tetragonal Ca₂LaAgF₈ (No. 139) was studied in DFT-PBEsol, where its total (electronic + ionic) dielectric constant equals 9.3. Within DFT-PBEsol, rhombohedral Pb₄Hg₂SnTe₇ (No. 160) is found to have a formation energy per atom of -0.25 eV/atom. orthorhombic Ta₃W₄Ru (No. 25) was studied in WC (remark: doubtful: it includes the strain energy of another functional's geometry), where its formation energy per atom equals 0.08 eV/atom. 1T-HfS₂ (+1% uniaxial strain along [1-100]) was studied in r2SCAN+D3(BJ), where its calculated minimum direct energy gap equals 2.203 eV. tetragonal ordered Ga₀.₅Al₀.₅Bi (No. 122) was studied in PET-MAD-S 1.6 (machine-learned potential), where its elastic tensor component C44 equals 31.41 GPa, its Voigt-Reuss-Hill Poisson ratio ν_VRH equals 0.272, its polycrystalline P-wave velocity equals 3.364 km/s, its transverse wave speed cT in a polycrystalline solid equals 1.883 km/s and its elastic-constant Debye temperature TD equals 196.0 K. Within WC, TiSi3C4 (P-4m2) (at 16 GPa) is found to have a volume of 10.4 Å^3/atom. Within SevenNet-l3i5 (machine-learned potential), orthorhombic Ir₂Ni (No. 71) (remark: without LO-TO splitting) is found to have an ω_max(Γ) of 240 cm⁻¹. Within r2SCAN0, orthorhombic ordered CdS₀.₅Se₀.₂₅Te₀.₂₅ (No. 38) is found to have a calculated energy band gap of 2.15 eV. In2GaAlAs4 (P-4m2) was studied in DFT (r2SCAN), where its compression modulus equals 66 GPa. Within DFT (r2SCAN), rhombohedral BeHgS₂ (No. 160) is found to have an effective mass of electrons of 0.17 m_0. Within DFT (LDA), monoclinic CsCu₃S₂ (No. 12) is found to have a volume of 18.0 Å^3/atom. Within DFT (LDA), Mg2AgGaSe4 (I-42m) (+2.25% shear strain between [100] and [001]) is found to have a calculated minimum direct energy gap of 1.200 eV. monoclinic BiO₂ (No. 15) (-2.4% uniaxial strain along [100], other dimensions held) was studied in DFT (r2SCAN), where its E_strained − E_unstrained equals 5.338 meV/atom and its longitudinal stress in uniaxial tension (+) or compression (−) equals -5.133 GPa. cubic Y₄Pd₃PtBi₄ (No. 215) was studied in DFT (r2SCAN) (remark: without LO-TO splitting), where its ω_max(Γ) equals 174 cm⁻¹. HfPt2Se4Te2 (P-3m1) was studied in rVV10, where its formation energy per atom equals -0.63 eV/atom. Within rVV10, Ge2TeSe6 (C2/m) is found to have a DOS near EF (about ±0.2 eV) of 0.277 states/eV per atom.